Computed values

Crystal; Space group; Method; Remark; CuVO3–CuNbO3 mixing energy (R-3 endmembers as reference) [meV/atom]
Cu2NbVO6; R3, #146; RPA@r²SCAN; doubtful: the cell and its end members may not have kept one structure; 6.494